{"compound": "diamond cubic Si", "space_group": "Fd-3m", "system": "(111) surface, 9.4 Å film, hydrogen-capped", "method": "LDA", "electron affinity [eV]": 3.9}
{"compound": "Ga2O3", "system": "(100)-cut slab, about 12 Å thick", "method": "AM05", "electron affinity [eV]": 5.1}
{"compound": "Pb2ZrTiO6", "space_group": "Amm2", "system": "(010) surface, 12.0 Å film", "method": "GGA-PBEsol", "electron affinity [eV]": 3.1}
{"compound": "monoclinic Ga2Te3", "space_group": "Cc, No. 9", "system": "(0 1 0) surface, 12.9 Å film", "method": "GGA-PBE", "electron affinity [eV]": 4.3}
{"compound": "lautite (CuAsS)", "space_group": "Pnma, No. 62", "system": "(1 0 0) surface, 11.4 Å film", "method": "GGA-PBE", "electron affinity [eV]": 4.2}
{"compound": "trigonal ordered AlAs0.5Sb0.5", "space_group": "P3m1, No. 156", "system": "(11-20) surface, 8.4 Å film", "method": "HSE", "electron affinity [eV]": 3.6}
{"compound": "rhombohedral PbCdSSe", "space_group": "R3m, No. 160", "system": "(11-20) surface, 4.2 Å film", "method": "PBE0@PBE", "electron affinity [eV]": 2.8}
{"compound": "monoclinic ordered GaSe0.25S0.75", "space_group": "Cm, No. 8", "system": "2D slab, 1 layer", "method": "rev-vdW-DF2", "remark": "doubtful", "electron affinity [eV]": 4.0}
{"compound": "GeSiO4", "space_group": "P2/c", "system": "(001) surface, 9.3 Å film", "method": "HSE03", "electron affinity [eV]": 3.9}
{"compound": "rhombohedral ordered Al0.5Ga0.5N", "space_group": "R-3m, No. 166", "system": "(10-10) surface, 3.4 Å film", "method": "GGA-PBEsol", "electron affinity [eV]": 4.9}
{"compound": "monoclinic Li2ZrO3", "space_group": "C2/c", "system": "(010) surface, 4.5 Å film", "method": "r²SCAN", "electron affinity [eV]": 2.7}
{"compound": "tetragonal RhTaO4", "space_group": "I4_1md, No. 109", "system": "(1 1 0) surface, 4.7 Å film", "method": "r²SCAN", "electron affinity [eV]": 6.2}
{"compound": "tetragonal InBiGaAlSb4", "space_group": "I-4, No. 82", "system": "(1 0 0) surface, 12.8 Å film", "method": "HSE03", "electron affinity [eV]": 4.3}
{"compound": "ordered In0.5Ga0.5Se", "system": "2D slab", "method": "GGA-PBEsol", "remark": "doubtful", "electron affinity [eV]": 4.2}
{"compound": "beta-GaSe", "space_group": "P63/mmc", "system": "sheet, 1 layer", "observed": "GaSe (phase not stated): electron affinity = 3.35 eV", "method": "r²SCAN", "electron affinity [eV]": 3.6}
{"compound": "orthorhombic AgCuAs2S2", "space_group": "Pmn2_1, No. 31", "system": "(1 0 0) surface, 3.9 Å film", "method": "PBE+D3", "electron affinity [eV]": 4.8}